Calculated properties

PET-OMat-S (machine-learned potential) predicts that C3 Nb1 Ta2 V1 (Cm) has a formation enthalpy of -0.61 eV/atom.